K2BaCuGaSi3 (space group Pmn21); r²SCANh; net magnetization 0.00 μ_B/atom
Ba2IrO4 (space group I4/mmm); DFT-r2SCAN (remark: the magnetic order is undecided); net magnetization 0.13 μ_B/atom
TlGaF6 (space group R-3); r²SCAN+rVV10; net magnetization 0.00 μ_B/atom
Sn9As6OS2 (space group P31m); DFT-r2SCAN; net magnetization 0.00 μ_B/atom